full-Heusler Ga2LiRh, structure optimized with r2SCAN by LAK → ρ₀λ product (constant mean free path approximation) 8.25 ×10⁻¹⁶ Ω m²
In2LiRu (space group Fm-3m) by HSE06 hybrid DFT (remark: not checked against measurements) → ρ₀λ product (constant mean free path approximation) 9.73 ×10⁻¹⁶ Ω m²
AuLa (space group Pnma), structure optimized with r2SCAN, axes chosen so that a > c > b by LAK → resistivity–mean free path product for transport along a, constant-λ approximation 23.6 ×10⁻¹⁶ Ω m², b-axis ρ₀λ figure of merit in the constant-mean-free-path approximation 28.3 ×10⁻¹⁶ Ω m², c-axis ρ₀λ figure of merit in the constant-mean-free-path approximation 21.5 ×10⁻¹⁶ Ω m², ρ×λ figure of merit (constant mean free path, from the isotropic average of the conductivity tensor) 24.1 ×10⁻¹⁶ Ω m²
La5Pb3Ru (space group P63/mcm), structure optimized with r2SCAN by HSE06 hybrid DFT → resistivity–mean free path product for transport along a, constant-λ approximation 69.8 ×10⁻¹⁶ Ω m², c-axis ρ₀λ figure of merit in the constant-mean-free-path approximation 19.4 ×10⁻¹⁶ Ω m², ρ×λ figure of merit (constant mean free path, from the isotropic average of the conductivity tensor) 37.4 ×10⁻¹⁶ Ω m²